{"formula": "TiMo2Si2C5", "sg": "P3m1, no. 156", "xc": "HSE", "N(E) within ~0.2 eV of E_F [states/eV per atom]": 0.272}
{"formula": "WRu5Si4", "sg": "P4/mmm, no. 123", "xc": "PBEsol+SOC", "remark": "doubtful", "N(E) within ~0.2 eV of E_F [states/eV per atom]": 0.255}
{"formula": "TiCu3", "sg": "Pm-3m, no. 221", "case": "constrained to the TiPd3 lattice", "xc": "HSE", "N(E) within ~0.2 eV of E_F [states/eV per atom]": 0.780, "spin polarization near the Fermi level [%]": 48.49, "largest local magnetic moment (spin contribution) [μ_B]": 1.488}
{"formula": "ZrZnAg2", "sg": "I-4m2, no. 119", "xc": "optB88-vdW", "N(E) within ~0.2 eV of E_F [states/eV per atom]": 0.415, "avg. Fermi velocity v_F [10⁵ m/s]": 4.524}